DFT results

## Pr$_2$HfAs$_2$F$_4$ (P-3m1, No. 164)
r2SCAN meta-GGA results
remark: without LO-TO splitting
highest zone-center phonon frequency: 423 cm⁻¹

## CdZnInOF5 (Pna21)
r²SCAN+rVV10 results
formation energy: -2.4 eV per atom

## CdSe (Fm-3m, No. 225)
r²SCANh results
electronic permittivity: 9.01
lowest optical vibration at Γ: 90 cm⁻¹
highest vibration at Γ, with the longitudinal shift: 182 cm⁻¹
experiment: CdSe (P63mc): electronic permittivity 6.2

## BiAlTeO$_6$ (P-31c, No. 163)
r2SCAN meta-GGA results
volume: 12 Å³ per atom